Simulation summary

r²SCAN+rVV10 predicts that the reaction B-O-H* + ZnEt2 → B-O-ZnEt* + C2H6 (next cycle's ligand exchange; following O-H* + BCl3 → O-BCl2* + HCl and then O-BCl2* + H2O → O-BCl(OH)* + HCl and then O-BCl(OH)* + H2O → O-B(OH)2* + HCl; the grafted B is bonded to one O of the surface) on α-cristobalite SiO2(101) with 4.9 single silanols per nm² (1.63 nm² cell) (remark: charges from the smooth valence density) has a Bader charge on the reacting O atom in the transition state of -1.46 e, a Bader charge on the reacting H atom in the transition state of 0.42 e, a Bader charge on the reacting Zn atom in the transition state of 0.93 e and a Bader charge on the reacting C atom in the transition state of -0.40 e.